Calculated properties

compound & system & theory & remark & Hirshfeld magnetic moment of Ga [μ_B] & total magnetisation [μ_B] \\
\hline
Ga adatom on free-standing 1L 1H-MoS$_2$ with one top-face S atom exchanged for O & adsorption geometry, approach from the underside & r2SCAN+rVV10 & the spin state depends on the k-mesh & 0.00 & 1 \\